First-principles data

compound	system	method	N(E) within ~0.4 eV of EF [states/eV per atom]
fcc Au	silver on a lattice site, 3.7% Ag	r2SCAN	0.278